- alpha-aluminum(III) oxide, Si_Al–V_O pair, charge 0, spin 1/2, about C1 symmetry, nucleus: Al with 5 O at 1.87 to 2.05 Å, 3.11 Å from the atom with the most spin: HSE06 (remark: this charge is never the stable one) quadrupole coupling constant CQ(²⁷Al) 5.01 MHz, EFG asymmetry (Vxx − Vyy)/Vzz 0.55, Voronoi spin population of the atom 0.218 electrons, local s-channel spin population (PAW-sphere projection) 0.052 electrons, p-orbital spin population in the atom's PAW sphere 0.043 electrons, d-projected spin magnetization within the atom's PAW sphere 0.010 electrons
- wurtzite aluminium nitride, V_Al–H_i pair, charge +1, spin 3/2, about Cs symmetry, nucleus: Al with 4 N at 1.87 to 1.88 Å, 1.88 Å from the atom with the most spin, mean of 2 alike, the lower in isotropic coupling's size of 2 such: HSE06 (remark: a state with opposed spins is lower; the ground state is unsure; the sign means little, as η is near 1) quadrupole coupling constant CQ(²⁷Al) -3.17 MHz, EFG asymmetry (Vxx − Vyy)/Vzz 0.95